Calculated properties

Q: What does DFT-LDA give for SiSe2 in Ibam (-0.75% uniaxial strain along [100])?
A: The calculated smallest direct gap is 2.324 eV.

Q: What does mBJ give for AuHg<sub>2</sub>AlSe<sub>4</sub> in I-42m?
A: The calculated smallest direct gap is 0.324 eV.